1. hexagonal PdRuGe in P63/mmc, No. 194, using the PdNiGe cell parameters: PBEsol density of states within about 0.2 eV of the Fermi level 0.699 states/eV per atom
2. monoclinic PbSi2 in C2/m, No. 12, (001) in-plane biaxial strain of -1.6%: PBE density of states within about 0.2 eV of the Fermi level 0.121 states/eV per atom, energy relative to the unstrained cell 4.505 meV/atom, mean in-plane stress, positive in tension -1.664 GPa
3. NiAs-type MoN in P63/mmc, No. 194, [0001] axis strained uniaxially by +2.4%: PBEsol density of states within about 0.2 eV of the Fermi level 0.486 states/eV per atom, mean Fermi velocity 6.845 10⁵ m/s, energy relative to the unstrained cell 10.92 meV/atom, uniaxial stress, positive in tension 15.18 GPa
4. Mn2FeNi in P4/mmm, +0.5% biaxial strain in the (100) plane: WC (remark: doubtful) density of states within about 0.2 eV of the Fermi level 1.398 states/eV per atom, mean Fermi velocity 2.616 10⁵ m/s